DFT results

Crystal & Symmetry & System & Method & Remark & Result & measured \\
\hline
Zr3Ti3Te4 & Amm2 & -1% uniaxial strain along [100] & r2SCAN+D3(BJ) & doubtful & DOS within ~0.2 eV of EF 0.464 states/eV per atom & - \\
Li2CdI4 & #111 & +2.4% (001) biaxial strain, out-of-plane dimension fixed & HSE06 & - & calculated band gap 3.68 eV & - \\
ScAlN2 & #38 & - & HSE06 & - & formation enthalpy -1.58 eV/atom & - \\
LiNbO3-type MgSnO3 & - & - & rSCAN & - & formation enthalpy -2.41 eV/atom & - \\
In2N & #186 & - & r2SCAN+SOC & - & DOS within ~0.2 eV of EF 0.210 states/eV per atom & - \\
HfTiAu2 & #99 & under biaxial strain of -0.75% in the (001) plane & r2SCAN & - & unit-cell parameter a 3.389 angstrom; c-axis length 6.252 angstrom; D_calc 14.34 g/cc; average nearest-neighbor distance ⟨dNN⟩ 2.780 angstrom; minimum distance from Au to its nearest neighbors 2.737 angstrom; longest Au bond length in the first coordination shell 3.389 angstrom & - \\
KLaPo2 & #194 & - & vdW-DF-C09 & - & formation enthalpy -1.25 eV/atom & - \\
InBN2 & P-4m2 & at 3 GPa & PBEsol & - & calculated Eg (direct) 0.815 eV & - \\
Mg2CdZnS4 & #160 & - & r2SCAN & - & formation enthalpy -1.19 eV/atom & - \\
Mg4Zn3Ga & #123 & - & rev-vdW-DF2 & - & DOS within ~0.2 eV of EF 0.313 states/eV per atom & - \\
ScSb3SeTe5 & #6 & - & r2SCAN+D3(BJ) & - & formation enthalpy -0.50 eV/atom & - \\
wurtzite AlSb & - & - & r2SCAN & - & unit-cell parameter a 4.354 angstrom; c-axis length 7.179 angstrom; D_calc 4.191 g/cc; average nearest-neighbor distance ⟨dNN⟩ 2.672 angstrom; average distance from Sb to its 4 nearest neighbors 2.675 angstrom & AlSb (F-43m): density = 4.18 g/cm³ (solid at its melting point) \\
AgSbF6 & R-3 & at 6 GPa & HISS & - & lowest zone-center optical phonon frequency (negative if imaginary) 88.07 1/cm & - \\
Ti4Ta3VMn2 & #38 & - & BLYP & - & DOS within ~0.4 eV of EF 1.384 states/eV per atom & - \\
Rb2VF4 & #139 & +1% (001) biaxial strain, out-of-plane dimension fixed & WC & - & calculated band gap 1.08 eV & - \\
CsAgC2 & #131 & - & r2SCAN & - & volume per atom 30.3 Å3/atom & - \\